DFT results

crystal	space group	theory	birefringence	refractive index
MgTiWO6	R3	r2SCAN, of the electrons alone, at long wavelengths	0.104	2.242
Mg3TaON3	R3m	r2SCAN, of the electrons alone, at long wavelengths	0.148	2.673